We ran AM05 on orthorhombic cesium uranate (Cs<sub>2</sub>UO<sub>4</sub>) [Cmmm] and found that its mean electronic relative permittivity is 2.993 and its long-wavelength refractive index (mean over directions) is 1.730. When orthorhombic Ca<sub>3</sub>NbN<sub>3</sub> [Cmcm] is calculated with DFT-PBEsol (remark: doubtful), the mean electronic relative permittivity is 9.887 and the long-wavelength refractive index (mean over directions) is 3.144.